First-principles data

Task: estimate the DFT-PBEsol result for a neutral germanium monovacancy (V_Ge) in tetragonal NaGaGeO4 (I-4, #82) (35-atom simulation cell).
Answer: net spin magnetisation per cell 4 μ_B and maximum site-projected spin moment 0.850 μ_B

Q: What does DFT-r2SCAN give for Si substituting for Al in K2AlH5 (P4/mmm) (1 in 4) (remark: doubtful)?
A: The net spin magnetisation per cell is 0.407 μ_B and the maximum site-projected spin moment is 0.011 μ_B.

Task: estimate the DFT-r2SCAN result for a titanium dopant on a lead site (Ti_Pb) in B1 PbTe (substituted fraction x = 1/16).
Answer: net spin magnetisation per cell 2 μ_B and maximum site-projected spin moment 1.818 μ_B

Q: What does r2SCAN+rVV10 give for a hydrogen dopant on an oxygen site (H_O) (next to 2 Mo and 2 Ni) in hexagonal Ni2Mo3O8 (P6_3mc, #186) (substituted fraction x = 1/16)?
A: The net spin magnetisation per cell is 7 μ_B.

Q: What does PBEsol+U give for an iron dopant on a gallium site (Fe_Ga) (site 2 of 2) in rhombohedral Ga2Al3BN6 (R3, #146) (substituted fraction x = 1/8)?
A: The net spin magnetisation per cell is 5.001 μ_B and the maximum site-projected spin moment is 4.026 μ_B.

Task: estimate the DFT-PBEsol result for a lanthanum dopant on a tungsten site (La_W) in tungstenite (WS2) (P6_3/mmc, #194) (substituted fraction x = 1/8).
Answer: net spin magnetisation per cell 0.941 μ_B and maximum site-projected spin moment 0.165 μ_B

Q: What does MGGAC give for an iron dopant on a ruthenium site (Fe_Ru) (site 3 of 3) in tetragonal Ru5NiAl6 (P4/mmm, #123) (substituted fraction x = 1/20) (remark: doubtful)?
A: The net spin magnetisation per cell is 3.161 μ_B.

Q: What does MS-B86bl give for a germanium dopant on a bismuth site (Ge_Bi) in tetragonal NaMnBi (P4/nmm, #129) (substituted fraction x = 1/8) (remark: doubtful)?
A: The net spin magnetisation per cell is 0.109 μ_B and the maximum site-projected spin moment is 3.966 μ_B.

Q: What does r2SCAN+D3(BJ) give for a neutral arsenic monovacancy (V_As) in triclinic SrBiAsO5 (P-1, #2) (32-atom simulation cell)?
A: The net spin magnetisation per cell is 1 μ_B and the maximum site-projected spin moment is 0.320 μ_B.

Q: What does rMS-RPBEl give for a rhenium dopant on an iridium site (Re_Ir) in tetragonal IrO2 (P4_2/mnm, #136) (substituted fraction x = 1/8) (remark: doubtful)?
A: The net spin magnetisation per cell is 0.490 μ_B.

Task: estimate the r2SCAN+rVV10 result for a bismuth dopant on a tellurium site (Bi_Te) (site 3 of 6) in rhombohedral Cd4Zn3SeTe6 (R3m, #160) (substituted fraction x = 1/18) (remark: doubtful: the moment doesn't fit the electron count, so bands are partly filled on this k-mesh).
Answer: net spin magnetisation per cell 0.556 μ_B and maximum site-projected spin moment 0.117 μ_B

Q: What does DFT-PBEsol give for a palladium dopant on a magnesium site (Pd_Mg) (3-fold site) in hexagonal Mg3BN3 (P6_3/mmc, #194) (substituted fraction x = 1/24) (remark: doubtful)?
A: The net spin magnetisation per cell is 0.125 μ_B and the maximum site-projected spin moment is 0.051 μ_B.